r²SCAN+rVV10 run on Sr2CaRh (Cmcm) finished: C11 = 51.1 GPa, C12 = 17.0 GPa, C13 = 16.6 GPa, C22 = 32.9 GPa, C23 = 10.5 GPa, C33 = 39.0 GPa
r²SCAN run on Sr3B6O11F2 (P21) finished: electron DOS mass mde = 0.62 m0, Nc at 300 K = 1.2e+19 cm⁻³, E_CB2 − E_CB1 = 0.91 eV, mh* = 35 m0, DOS effective mass m*_DOS (holes) = 15 m0, hole effective density of states (Nv) at 300 K = 1.4e+21 cm⁻³
r²SCAN+U run on La2CuRhO6 (P-1) finished: La 5d PDOS per atom integrated over occupied states = 1.1, occupied La 5d band center relative to the Fermi level = -3.65 eV, La 4f PDOS per atom integrated over occupied states = 0.2, occupied La 4f band center relative to the Fermi level = -2.73 eV, Cu 3d PDOS per atom integrated over occupied states = 9.2, occupied Cu 3d band center relative to the Fermi level = -4.04 eV
r²SCAN run on Sc4AsSe2S (P2/m) finished: small-sphere absorption in water over the 400–700 nm range = 20 μm²/μm³, small-sphere absorption in water over the 700–1350 nm range = 17 μm²/μm³
r²SCAN+rVV10 run on Sr2Pt3AgBi4 (P-4m2) finished: Pt 5d PDOS per atom integrated over occupied states = 9.2, occupied Pt 5d band center relative to the Fermi level = -3.14 eV, Ag 4d PDOS per atom integrated over occupied states = 9.8, occupied Ag 4d band center relative to the Fermi level = -5.16 eV, Bi 6s PDOS per atom integrated over occupied states = 1.8, occupied Bi 6s band center relative to the Fermi level = -11.27 eV
r²SCAN shifted to the HSE06 gap run on CsBe4(BO3)3 (Pnma) finished: photon energy at which the direct absorption coefficient reaches 1 μm⁻¹ = 7.71 eV, theoretical absorption threshold measured from the band-gap energy = 0.49 eV, photon energy at which the direct absorption coefficient reaches 10 μm⁻¹ = 8.69 eV, optical absorption coefficient for vertical transitions at a wavelength of 589 nm = 0.00 per μm, ideal solar cell efficiency for a 0.5 μm thick absorber with direct absorption only = 0.0 %
r²SCAN+rVV10 run on C15H30O4 (P1) finished: Pugh ratio (K/G) = 2.51, compressional wave velocity = 4.28 km/s, speed of sound (transverse waves) = 2.18 km/s, mean acoustic wave velocity = 2.45 km/s, characteristic Debye temperature Θ = 376 K, amorphous limit of the lattice thermal conductivity = 1.3 W/mK
r²SCAN run on Sc2Nb4Al3C3 (C2/c) finished: EFG tensor eigenvalue Vzz for Sc = 2.99 ×10²¹ V/m², EFG asymmetry (Sc) = 0.25, abs(CQ) for Sc = 15.9 MHz, highest-frequency Sc NQR line = 3.38 MHz
r²SCAN run on PdBiSb (P213), 121Sb Mössbauer spectrum finished: Sb Mössbauer isomer shift with respect to InSb = -1.13 mm/s, eQV_zz(Sb) = -1.16 mm/s, EFG tensor eigenvalue Vzz for Sb = 2.64 ×10²¹ V/m², EFG asymmetry (Sb) = 0.00
r²SCAN run on Sc2UO6 (P42/mnm) finished: electron DOS mass mde = 26 m0, Nc at 300 K = 3.3e+21 cm⁻³, E_CB2 − E_CB1 = 0.00 eV, mh* = 2.1 m0, DOS effective mass m*_DOS (holes) = 4.5 m0, hole effective density of states (Nv) at 300 K = 2.4e+20 cm⁻³
r²SCAN run on layered perovskite RbLaNb2O7 (Imma) finished: me* along a = 0.40 m0, electron effective mass along c = 0.45 m0
r²SCAN run on HfZrP2 (P-6m2) finished: volume per atom = 18.3 Å^3/atom